Crystal, Symmetry, Method, Formation energy [eV per atom]
Rb₂TlPaBr₈, No. 10, r2SCAN+rVV10, -1.54